Simulation summary

| formula | symmetry | system | functional | remark | r$_{min}$(Ag–C), charge state q = +2 [Å] | magnitude of the Ag displacement from its lattice site for defect charge +2 [Å] | r$_{min}$(Ag–C), charge state q = +1 [Å] | magnitude of the Ag displacement from its lattice site for defect charge +1 [Å] |
|---|---|---|---|---|---|---|---|---|
| 4H-SiC | P6$_{3}$mc | Ag$_{Si}$ defect, at the 2b Wyckoff position with 4 C nearest neighbours, average distance 1.89 Å | DFT-r2SCAN | this charge state isn't settled | 2.12 | 0.02 | 2.12 | 0.01 |